{"formula": "Pt8Pd2ZnHg", "sg": "I4/mmm", "xc": "vdW-DF2", "density of electronic states g(E) within roughly 0.4 eV on either side of the Fermi level [states/eV per atom]": 1.333}
{"formula": "Ti2NiAu", "sg": "P4mm", "xc": "revTPSS", "density of electronic states g(E) within roughly 0.2 eV on either side of the Fermi level [states/eV per atom]": 0.753, "avg. Fermi velocity vF [10⁵ m/s]": 2.878}
{"formula": "Ba2Nb2O7", "sg": "C2/m", "case": "+3% [010] uniaxial strain", "xc": "MACE-MPA-0 (machine-learned potential)", "atomic volume [A^3/atom]": 21}
{"formula": "K2MnF2Cl4", "sg": "I4/mmm", "xc": "HSE", "ω_max(Γ) of the simulation cell [cm-1]": 653.1, "largest local magnetic moment (spin contribution) [Bohr magnetons]": 2.818}
{"formula": "PbSi5C6", "sg": "Pmm2", "xc": "r²SCAN", "atomic volume [A^3/atom]": 11}
{"formula": "NiAs-type PtSn", "case": "biaxially strained by +1.5% in the (0001) plane, cell otherwise fixed", "xc": "GGA-PBEsol", "remark": "without LO-TO splitting", "ω_max(Γ) [cm-1]": 185}
{"formula": "In2TaNbO8", "sg": "P2", "xc": "vdW-DF2", "calculated smallest valence-to-conduction band gap at the same k-point [eV]": 3.478}
{"formula": "ordered In0.25Al0.75Se", "sg": "P63mc", "case": "under 4.5 GPa pressure", "xc": "HSE06+D3(BJ)", "remark": "without LO-TO splitting", "ω_max(Γ) [cm-1]": 500}
{"formula": "Hf2TiS6", "sg": "C2/m", "xc": "r²SCAN+D3(BJ)", "calculated bandgap energy [eV]": 0.7}
{"formula": "RuRhPt2Al4", "sg": "P4mm", "xc": "PET-OMat-S (machine-learned potential)", "atomic volume [A^3/atom]": 14}
{"formula": "RuCuIr2", "sg": "Fm-3m", "xc": "DFT-LDA", "remark": "doubtful", "atomic volume [A^3/atom]": 13}
{"formula": "ordered Cd0.25Hg0.75S0.25Te0.75", "sg": "Amm2", "xc": "rSCAN", "calculated bandgap energy [eV]": 0.0}
{"formula": "CuInSn2O6", "sg": "R3", "xc": "r²SCAN", "ρ [g/cm3]": 6.872, "mean NN distance [angstrom]": 2.043, "length of lattice vector a [angstrom]": 5.394, "cell parameter along the c axis [angstrom]": 14.72, "average distance from the In site to its 6 nearest neighbors [angstrom]": 2.207}
{"formula": "anatase titania", "sg": "I41/amd", "xc": "BEEF-vdW", "heat of formation [eV per atom]": -3.1, "experiment": "formation enthalpy -939.7 kJ/mol (anatase, 298 K)"}
{"formula": "BaCuSi", "sg": "P63/mmc", "xc": "PET-OMat-S (machine-learned potential)", "atomic volume [A^3/atom]": 25}
{"formula": "ScAgZn2", "sg": "Fm-3m", "xc": "r²SCAN", "density of electronic states g(E) within roughly 0.2 eV on either side of the Fermi level [states/eV per atom]": 0.354, "avg. Fermi velocity vF [10⁵ m/s]": 6.249, "unscreened plasma energy averaged over polarisation directions [eV]": 4.877, "product of resistivity and electron mean free path, averaged over directions [10⁻¹⁶ Ω m²]": 14.01}